Simulation summary

formula & space group & theory & remark & ⟨v_F⟩ [10⁵ m/s] \\
\hline
intermetallic Fe₂CoNi & P4/mmm & DFT (PBEsol) & doubtful & 2.349 \\
GaAgOS & P3m1 & PW91 & doubtful & 2.517 \\